In the lab, CuI (F-43m) shows a formation enthalpy of -67.8 kJ/mol (298.15 K). We ran PET-MAD (a learned potential that was trained on r2SCAN), at its own relaxed structure and not DFT's on γ-CuI (No. 216) and found that its E_f is -0.19 eV atom⁻¹.